DFT results

| compound | space group | system | method | result |
|---|---|---|---|---|
| monoclinic HfVS4 | C2/m | sheet, thickness 1 layer | PBE+D3(BJ) | heat of formation -1.2 eV per atom |
| ZrSnS4 | P2/m | sheet, 1 layer | rev-vdW-DF2 | VBM depth below vacuum 6.8 eV |